Computed values

DD-RSH-CAM predicts that substitutional zirconium on the lutetium site in Lu4Ba3O9 (R3) (3a site at (0, 0, 0.3)) (remark: further charges may be stable) has a (0/+1) thermodynamic transition level above the valence band edge of 5.50 eV and a (0/+1) thermodynamic transition level below the conduction band edge of 0.92 eV.